{"compound": "ZnF2(110)", "system": "ligand transfer F* + GeCl4 → Cl* + GeFCl3, which hands Cl to a top Zn atom (originally bonded to 5 F), periodic surface cell, 1.65 nm² in area", "method": "r2SCAN+rVV10", "remark": "this method missed its lab check on barriers", "forward activation barrier starting from the adsorbed reactant [eV]": 0.55, "relative energy of the transition state, with the separated reactants as zero [eV]": -0.33, "energy barrier of the back reaction from the adsorbed products [eV]": 0.30}
{"compound": "amorphous In-Zn oxide (In:Zn = 1:3)", "system": "Zn atom (bonded to 4 O; 3.66 Å from the defect) at an O vacancy holding one H (charge -1; as H on metal; the missing O was bonded to 1 In and 3 Zn; nearest metals Zn at 1.5 Å, Zn at 1.9 Å, In at 2.2 Å, Zn at 2.7 Å and Zn at 2.9 Å)", "method": "r²SCAN", "remark": "such values missed their lab check; a learned potential made the glass; it may ionize in a larger cell; metals trap two of the electrons, and in HSE06 such forms are almost never as stable as charge +1", "⁶⁷Zn C_Q [MHz]": 22.9, "ηQ": 0.46}
{"compound": "α-cristobalite SiO2(101) with 4.9 single silanols per nm²", "system": "band of the bend of OH bonded to Si (one mode per cell) at the reacting site after the step O-H* + Ir(EtCp)(cod) → O-Ir(cod)* + EtCpH (cod = 1,5-cyclooctadiene), 1.6 nm² cell", "method": "rev-vdW-DF2", "remark": "such values missed their lab check in r2SCAN+rVV10; the product may have lower forms", "harmonic vibrational wavenumber ν̃ [cm^-1]": 1047}
{"compound": "surface reaction CH3CH2I_ads → C2H5_ads + I_ads on Mo(110) with 10.7 × 10¹⁴ cm⁻² of preadsorbed F", "system": "slab area 1.12 × 10⁻¹⁴ cm² per cell", "method": "harmonic transition-state theory on r2SCAN+rVV10//rev-vdW-DF2", "remark": "the same calculation in rev-vdW-DF2 missed its lab check on clean surfaces' barriers; the layer has a lower arrangement that the search missed; the layer rearranges into a higher form than its reference, and a lower one may exist; further bonds break past the saddle", "log10 of the forward rate constant in s⁻¹ at 200 °C": 11.5, "log10 of the forward rate constant in s⁻¹ at 300 °C": 11.7, "log10 of the forward rate constant in s⁻¹ at 400 °C": 11.9}
{"compound": "reaction HfCpCl3(g) + SiH3N(CH3)2(g) → HfSi(s) + CpH(g) + CH3NCH2(g) + 3 HCl(g)", "method": "optB88-vdW//rev-vdW-DF2", "remark": "this method missed its lab check, putting depositions too far uphill", "reaction energy (electronic) [eV]": 5.62, "Gibbs free energy of reaction at 200 °C and 1 bar partial pressure of each gas [eV]": 3.58, "Gibbs free energy of reaction at 300 °C and 1 bar partial pressure of each gas [eV]": 3.19, "Gibbs free energy of reaction at 400 °C and 1 bar partial pressure of each gas [eV]": 2.81}
{"compound": "elementary step Mo(HBr)NBr3* → MoNBr3* + HBr* on the Mo/N termination of β-Mo2N(001)", "method": "harmonic transition-state theory on r2SCAN+rVV10//rev-vdW-DF2", "remark": "the same calculation in rev-vdW-DF2 missed its lab check on barriers; the program warned about an electronic state; no saddle was found on the path", "log10 of the forward rate constant in s⁻¹ at 200 °C": 9.3, "log10 of the forward rate constant in s⁻¹ at 300 °C": 10.2, "log10 of the forward rate constant in s⁻¹ at 400 °C": 10.9, "log10 of the backward rate constant in site⁻¹ s⁻¹ at 300 °C and unit coverages": 9.1}
{"compound": "monoclinic HfO2(-111) fluorinated to 18.3 F atoms/nm²", "system": "C atom (bonded to 2 O and C) of intact adsorbed CF3COOH, θ = 0.76 nm⁻²", "method": "HSE06 ΔSCF on r2SCAN+rVV10 geometries", "remark": "its lab check passed, but had no case like this; the surface is metastable, as it has a lower form; a bond of the surface opens; less sure, as electrons probably drifted into a level that the hole pulls down", "BE(C 1s) relative to E_vac of the surface prior to adsorption (single-line experimental calibration) [eV]": 297.08}
{"compound": "β-gallium oxide", "space_group": "C2/m, #12", "system": "pair made of Al incorporated on the Ga sublattice and an O monovacancy, O site with 3 Ga neighbours at a mean 1.91 Å and Ga site with 6 O neighbours at a mean 2.00 Å, magnetic moment 1 μ_B at q = +1 and 0 μ_B at q = 0, metastable configuration at q = 0", "method": "HSE06", "remark": "one charge is never the lowest (negative U); the pair isn't bound at some charges; such barriers missed their lab check, and real ones can be far lower", "classical thermal barrier for electron capture from the 1D configuration-coordinate model, starting charge state +1 [eV]": 0.01, "electron capture barrier from Marcus theory (initial charge state +1) [eV]": 0.00}
{"compound": "gaseous Hf(tBu)(OMe)3", "system": "name: (tert-butyl)trimethoxohafnium", "method": "binary-encounter-Bethe (BEB) theory on G0W0 levels//ωB97X-D3(BJ)", "remark": "not checked against measurements", "peak electron-impact TICS [Å²]": 32.0, "electron energy at the ionization cross section maximum [eV]": 76}
{"compound": "magnesium oxide (MgO)", "system": "pair made of Ti incorporated on the Mg sublattice and a Mg monovacancy, charge +2, spin 1, about C2v symmetry, nucleus: Mg with 6 O at 2.06 to 2.13 Å, 2.13 Å from the atom with the most spin", "method": "HSE06", "remark": "HSE06, which gave the structure, may spread the hole too far; the isotropic part lacks core polarization", "isotropic HFCC of magnesium-25 [MHz]": 1.77, "anisotropic ²⁵Mg hyperfine coupling constant b (A∥ = a + 2b) [MHz]": 0.10}
{"compound": "bare alpha-Al2O3 (0001)", "system": "Cl atom (bonded to Nb; Cl-Nb 2.37 Å) of intact adsorbed NbCl5, θ = 0.73 nm⁻²", "method": "r2SCAN ΔSCF on r2SCAN+rVV10 geometries", "remark": "not checked against measurements; at best metastable, as a reacted form is lower; less sure, as electrons probably drifted into a level that the hole pulls down", "Cl 2p3/2 core-level shift vs. the mean of the 5 Cl atoms bonded to Nb in gas-phase NbCl5 [eV]": -2.48, "final-state component of the Cl 2p3/2 core-level shift (CLS) vs. Cl bonded to Nb in gas-phase NbCl5, mean of 5 such atoms [eV]": -1.20}
{"compound": "SiFI3(ads) → SiFI2(ads) + I(ads) on NiSi(010) (Ni/Si termination, b < a < c)", "method": "r2SCAN+rVV10//rev-vdW-DF2", "remark": "the same calculation in rev-vdW-DF2 missed its lab check; it probably has a faster way to split; no saddle, as the path falls straight to the products; a reactant or product has no intact minimum", "E_max(proposed path) − E(gas-phase reactant) [eV]": -1.29}
{"compound": "gas-phase electron-impact process WF6·thf + e⁻ → WF6 + thf⁺ + 2 e⁻", "system": "thf: tetrahydrofuran", "method": "r2SCAN-D4//ωB97X-D3(BJ)", "remark": "not checked against measurements", "thermochemical threshold at 0 K [eV]": 9.16}
{"compound": "SiO2 on (11-20)-oriented SiC (4H polytype)", "system": "Si atom (bonded to 4 C at 1.86 to 1.97 Å; 3.0 Å from the defect's centre; 3.8 Å into the 4H-SiC from the interface) at a Si vacancy (charge +2; 2.2 Å into the 4H-SiC from the interface) in a stack", "method": "r2SCAN ΔSCF on HSE06 geometries", "remark": "atoms' shifts narrowly missed their lab check; one small model of the interface; includes a wider rearrangement of the stack; atoms move off their sites; the frozen core made Si's shifts 12% too large in test molecules", "Si 2p chemical shift relative to the same atom in the absence of the defect [eV]": 0.98}
{"compound": "gallium zinc oxide (amorphous, 2 Ga per 1 Zn)", "system": "O atom (neighbours Ga at 1.81 Å (which has 4 O), Zn at 1.93 Å (4 O), Zn at 2.01 Å (4 O)), melt-quench model no. 4, without defects, 1 eV smearing, energy calibration from the experimental ZnO peak position", "method": "r2SCAN with half a core hole", "remark": "such values missed their lab check; a learned potential made the glass", "O K-edge onset energy (σ = 0.25 Mb) [eV]": 532.19, "centroid energy of the O K-edge absorption spectrum between 528 and 548 eV [eV]": 538.88, "X-ray absorption peak energy Ep (O K edge, 1st of 2 peaks) [eV]": 535.4, "energy of the 2nd of 2 peaks in the O K-edge XANES [eV]": 537.5}
{"compound": "Si vacancy defect near the (001) Si/Si2N2O interface", "system": "7.8 Å into the Si from interface 1, at a site bonded to 4 Si", "method": "HSE06", "remark": "one site in one model", "M_tot (spin) for charge state +1 [Bohr magnetons]": 1, "shortest Si-Si distance across the vacancy in charge state +1 [Å]": 2.90, "largest atomic Hirshfeld spin population, on Si, charge state +1 [Bohr magnetons]": 0.46}
{"compound": "bimolecular gas-phase abstraction step Cl + B(CH3)3 → B(CH2)(CH3)2 + HCl", "method": "transition-state theory with Eckart tunneling on PW6B95-D3(BJ)//ωB97X-D3(BJ)", "remark": "a lower saddle may exist; overstated, as the saddle lies below the reactants", "log10 k at 100 °C (high-pressure limit, k in cm³ molecule⁻¹ s⁻¹)": -9.3, "log10 k at 200 °C (high-pressure limit, k in cm³ molecule⁻¹ s⁻¹)": -9.4, "log10 k at 300 °C (high-pressure limit, k in cm³ molecule⁻¹ s⁻¹)": -9.5, "log10 k at 400 °C (high-pressure limit, k in cm³ molecule⁻¹ s⁻¹)": -9.6}
{"compound": "the aqueous cleavage of the Ge-O bond of Ge(GeH3)3-OH (a cluster model of germanium) by F⁻", "system": "3 further explicit waters, etchant at 1 mol/L, associative path", "method": "ωB97M-V/SMD//B3LYP-D4", "remark": "this method missed its lab check; in ωB97M-V/SMD it lies below a neighboring minimum, so is no barrier from that side", "free-energy change from the separated reactants to the second transition state (Ge–O bond scission accompanied by hydrogen transfer) at 25 °C [kJ/mol]": 74.5}
{"compound": "the gas-phase oxidative addition RhCp + HF → RhHCpF", "method": "PW6B95-D3(BJ)//ωB97X-D3(BJ)", "remark": "the same calculation in ωB97M-V missed its lab check on activation energies", "enthalpy of activation at 298 K (singlet pathway, from separated reactants) [kJ/mol]": 26.2}
{"compound": "metal-insulator-metal stack of monoclinic (010) HfO2 with (001) TiN electrodes", "system": "O atom (bonded to 3 Hf at 1.97 to 2.78 Å; 3.0 Å from the defect's centre; 4.5 Å into the monoclinic HfO2(010) from the electrode's outer plane) at interstitial O (4.1 Å into the monoclinic HfO2(010) from the electrode's outer plane) in a stack", "method": "r2SCAN ΔSCF", "remark": "atoms' shifts narrowly missed their lab check; one small model of the interface; the stack has a lower, rebuilt form; includes a wider rearrangement of the stack; atoms move off their sites; the shift's zero is unsure by a few tenths of an eV", "O 1s core-level shift relative to the mean binding energy 3 to 5.5 Å from the metal in defect-free monoclinic HfO2(010) [eV]": -0.65}
{"compound": "zirconium nitride (ZrN)", "space_group": "Fm-3m, #225", "system": "isotropic in-plane tensile strain, (100) orientation, out-of-plane lattice spacing optimized", "method": "RPBE", "mean in-plane Cauchy stress at a biaxial strain of 0.8% [GPa]": 4.14, "mean in-plane Cauchy stress at a biaxial strain of 2% [GPa]": 9.64, "mean in-plane Cauchy stress at a biaxial strain of 4% [GPa]": 17.1, "mean in-plane Cauchy stress at a biaxial strain of 6% [GPa]": 22.6, "mean in-plane Cauchy stress at a biaxial strain of 8% [GPa]": 26.4}
{"compound": "2-atom Fe cluster on CH3-covered Si(111) with full coverage of one CH3 on each top-layer Si atom", "system": "lowest-energy 2D structure, lying flat", "method": "r2SCAN+rVV10", "remark": "an atom lies within the surface; the lowest form lies wholly beneath the top layer; the flat form isn't level", "shortest Fe-Fe bond length in the cluster [Å]": 2.57, "nearest-neighbour distance to surface Si [Å]": 2.34, "total Bader charge of the cluster [e]": 0.34, "net spin magnetisation of the cluster by Hirshfeld partitioning [Bohr magnetons]": 0.0, "binding energy of the cluster to the surface, relative to the free cluster in the same frozen geometry (positive if bound) [eV]": 5.02}
{"compound": "monoclinic ZrO2", "space_group": "P21/c", "system": "Se on O's site, charge +1, spin 1/2, on the O site with 3 Zr at a mean 2.09 Å, about C1 symmetry, nucleus: O with 4 Zr at 2.14 to 2.36 Å, 2.96 Å from the atom with the most spin", "method": "r2SCAN on HSE06 geometries", "remark": "this charge is never the stable one", "¹⁷O CQ [MHz]": -0.86, "atomic spin population (Voronoi partitioning) [electrons]": 0.019}
{"compound": "Si0.5Ge0.5(100)-(2×1), with one Cl on each dimer atom", "system": "etch step (*Ge)(*Si)GeCl2 + Cl(g) → (*Si)GeCl3 + *Ge• (Cl• breaking the Ge-Ge back bond; once the site has reacted with 1 Cl2), at a site where one Ge atom starts bonded to Cl at 2.18, Cl at 2.27, Si at 2.44, Ge at 2.53 Å, 1.22 nm² cell", "method": "transition-state theory on HSE06-D3(BJ)//r2SCAN+rVV10 with a CCSD(T) cluster correction", "remark": "this method missed its lab check on barriers; includes the strain of a crowded layer; one random arrangement of the alloy; semilocal DFT tends to lower or remove radicals' barriers; the saddle may be that of another motion; without the halogen atom's spin-orbit coupling", "lg(r/s⁻¹) per free surface site at 25 °C, starting from the gas at a pressure of 1 Torr": 4.9, "lg(r/s⁻¹) per free surface site at 250 °C, starting from the gas at a pressure of 1 Torr": 4.6, "lg(r/s⁻¹) per free surface site at 600 °C, starting from the gas at a pressure of 1 Torr": 4.4}
{"compound": "gas-phase reaction MoCp2 + C6H5OH → MoH(OC6H5)Cp2", "system": "second reactant: a molecular model of a phenolic hydroxyl; surface modeled: an oxidised carbon mask, or a resist", "method": "ωB97X-D3(BJ)", "interatomic distance of the former H–O bond in the product [Å]": 2.31, "Mayer bond order of the broken H-O bond in the product": 0.00, "length of the newly formed Mo–H bond in the product [Å]": 1.65, "Mo–H Mayer bond order in the product (new bond)": 0.82, "length of the newly formed Mo–O bond in the product [Å]": 2.07, "Mo–O Mayer bond order in the product (new bond)": 0.65}
{"compound": "F/H-terminated GaN(10-10) (one F per surface Ga, one H per surface N)", "system": "etch step *GaF + *NH + HF(g) + HF(g) → *GaF-F + *NH-H + HF(g) (HF splitting its H-F bond over GaF and NH, with a second HF as the proton's relay), simulation box with 0.99 nm² in-plane area", "method": "RPBE//r2SCAN+rVV10", "remark": "not checked against measurements; a higher saddle may lie on the way; a lower path may exist; the saddle covers only a later part of the step", "E(TS) − E(adsorbed reactants) [eV]": 2.42, "transition-state energy minus the sum of the isolated reactant energies [eV]": 2.07}
{"compound": "amorphous multicomponent oxide with In, Ga and Zn cations in a mole ratio of 4:1:1", "system": "H atom (neighbours Zn at 1.73 Å (which has 4 O), Ga at 1.74 Å (4 O); nearest O at 2.52 and 2.57 Å) at an O vacancy with one H 3.6 Å away (charge -1; as H on metal; the missing O was bonded to 2 In, 1 Ga and 1 Zn; the metals nearest to the vacant site are Zn at 1.8 Å, In at 1.8 Å, Zn at 2.5 Å, In at 2.7 Å and In at 3.5 Å)", "method": "LAK on r2SCAN geometries", "remark": "such values missed their lab check, which had only other elements; a learned potential made the glass; it may ionize in a larger cell; metals trap two of the electrons, and in HSE06 such forms are almost never as stable as charge +1", "²H C_Q [MHz]": 0.053, "ηQ": 0.33}
{"compound": "aluminum nitride (AlN)", "system": "Pd incorporated on the Al sublattice, q = -3, n_def = 1 × 10²⁰ cm⁻³, no scattering by free carriers", "method": "PBEsol (partly with r2SCAN force constants) + T-matrix and Boltzmann transport", "remark": "the same calculation in r2SCAN missed its lab check on dopants that give free carriers; the defect's scattering is probably a little low; from a small supercell, whose images affect the defect strongly; rough, as an atom is too loosely held to be harmonic", "⟨τph-def⁻¹⟩ at 2 THz [ns⁻¹]": 3.2, "⟨τph-def⁻¹⟩ at 3 THz [ns⁻¹]": 97, "⟨τph-def⁻¹⟩ at 4 THz [ns⁻¹]": 75, "⟨τph-def⁻¹⟩ at 6 THz [ns⁻¹]": 230, "⟨τph-def⁻¹⟩ at 8 THz [ns⁻¹]": 200, "⟨τph-def⁻¹⟩ at 12 THz [ns⁻¹]": 180}
{"compound": "tetragonal P42/nmc HfO2 with Gd substituting 12.5% of the cation sites and F substituting 6.25% of the anion sites", "system": "stress-free, Hf28Gd4O60F4 SQS supercell, one configuration", "method": "HSE06 on r2SCAN+rVV10 geometries", "remark": "not checked against measurements; the tetragonal cell is distorted, and is tetragonal only on average; 4f levels left out", "calculated Eg (counting any defect levels) [eV]": 6.17}
{"compound": "wurtzite cadmium sulfide", "space_group": "P63mc, #186", "system": "Ir incorporated on the Cd sublattice, each chemical potential set to the energy per atom of the pure element", "method": "r2SCAN+rVV10 with HSE06 band edges", "remark": "not checked against measurements", "defect formation enthalpy with the Fermi energy at midgap [eV]": 3.53, "most stable charge state with the Fermi level at midgap [e]": 0.00}
{"compound": "In2O3 (Ia-3) with S on 2.08% of the O sites (9.5×10²⁰ cm⁻³)", "system": "periodic array of neutral dopants, at the undoped r2SCAN lattice, no spin-orbit coupling", "method": "TASK on r2SCAN geometries", "remark": "not checked against measurements", "impurity scattering potential for electrons (rms matrix element times cell volume) at q = 0.62 Å⁻¹ and 1.21 eV from the conduction band edge [eV Å³]": 33}
{"compound": "gas-phase ligand exchange Al(N(CH3)2)3 + Si2H6 → AlH(N(CH3)2)2 + CH3N(CH3)SiH2SiH3", "method": "PBE0-D3(BJ)//ωB97X-D3(BJ)", "remark": "not checked against measurements; the saddle lies below the separated products", "enthalpy of activation at 298 K (singlet pathway, from separated reactants) [kJ/mol]": 4.6}